First-principles data

r²SCAN+rVV10 run on orthorhombic Sn2SeS (010) in #26 finished: surface energy = 0.36 J/m2
DFT-r2SCAN run on hexagonal Mo2N3 in #193 finished: shear modulus = 214 GPa, Young's modulus = 528 GPa
r²SCANh run on Cd2Zn2AsPI2 in Pc finished: theoretical least direct gap = 2.27 eV, density = 5.03 g/cm³, energy above competing phases = 12 meV/atom
r²SCAN+U, with faces that a learned potential relaxed and DFT didn't run on monoclinic Ni12LiCsSb2O18 in #8 finished: formation energy of a 5 nm particle, from slabs that a learned potential relaxed and DFT didn't = -1.305 eV per atom
DFT-HSE06 run on 2H-SiC finished: theoretical least direct gap = 5.07 eV [measured: SiC (3C, F-43m): smallest direct gap = 6.0 eV (298 K)]
DFT-r2SCAN run on hexagonal Zr3Li2N4 (0001) in #186 finished: surface energy = 0.20 J/m2
DFT-r2SCAN run on Ni3Si in I-4 finished: volume = 10.9 Å³/atom
DFT-r2SCAN run on orthorhombic WV2 (011) in #69 finished: work function = 4.17 eV
HSEsol run on Mg16Zn16Te31S in Cmm2 finished: theoretical band gap = 2.40 eV
BEEF-vdW run on NaGdOs3Si3 in P4/nmm (remark: the magnetic order is undecided) finished: magnetic moment = 0.00 μB/atom
DD-r²SCANH with spin-orbit coupling run on monoclinic YCaLi3SiN4 in #12 finished: excess of the least direct gap over the band gap by DD-r2SCANH = 0.22 eV
DFT-r2SCAN run on triclinic KMg3AlGe3O11HF in #1 finished: theoretical band gap = 3.48 eV
DFT-r2SCAN run on rhombohedral CaGeB2O6 in #167 finished: volume = 10.1 Å³/atom
DFT-r2SCAN run on hexagonal NiHfAs in #194, He_i finished: change of the cell's net moment with one He atom added = 0.00 μB
DFT-r2SCAN run on orthorhombic Pt4Cs2Ge3Si in #63 finished: magnetic moment = 0.00 μB/atom
r²SCAN0 run on tetragonal BiAgF4 in #123 finished: theoretical least direct gap = 5.05 eV, density = 7.23 g/cm³, energy above competing phases = 16 meV/atom
DFT-HSE06 run on hexagonal Ir2SnBa3O9 in #194 finished: theoretical least direct gap = 1.50 eV
DFT-r2SCAN run on CsBa2Au3 in Cmcm finished: formation energy = -0.65 eV/atom
DFT-HSE06 run on monoclinic Rh3LaO6 in #12 finished: theoretical least direct gap = 3.46 eV
DFT-r2SCAN run on tetragonal Sn3ZnNi4Ta2Hf2 in #111 finished: volume = 17.6 Å³/atom
r²SCAN+rVV10 run on MgPtTe in F-43m, (111) surface finished: surface energy = 0.96 J/m2
DFT-HSE06 run on orthorhombic TaZrCuS5 in #36 finished: theoretical least direct gap = 0.68 eV, theoretical band gap with spin-orbit coupling = 0.68 eV
r²SCANh run on monoclinic IrAl8In6TlO24 in #10 finished: theoretical band gap with spin-orbit coupling = 1.65 eV, density = 6.51 g/cm³, energy above competing phases = 60 meV/atom
DFT-r2SCAN run on rhombohedral Zn10Pt15Mg24 in #160, v_Pt^{0} finished: change of the net moment by a vacancy = 0.00 μB
DFT-r2SCAN run on hexagonal Ba3Te2O9 in #194 finished: formation energy = -2.10 eV/atom
DFT-r2SCAN run on InGaTe2 in Pbca finished: shear modulus = 11 GPa, Young's modulus = 27 GPa
DFT-r2SCAN run on trigonal In2Pt9Ta in #164 finished: formation energy = -0.58 eV/atom
DFT-HSE06 run on Sr3AsCl3 in Pm-3m finished: theoretical band gap = 2.42 eV
r²SCAN+rVV10 run on trigonal GaHg3AsTeF4 in #156 finished: formation energy = -1.47 eV/atom
r²SCAN+rVV10 run on tetragonal Cd4TeSeS2 in #121 finished: magnetic moment = 0.00 μB/atom
DFT-HSE06 run on monoclinic TaAuO4 in #13 finished: theoretical band gap = 2.45 eV
DFT-PBEsol run on Hf3GeSi5 in Cmcm, (001) surface finished: work function = 4.27 eV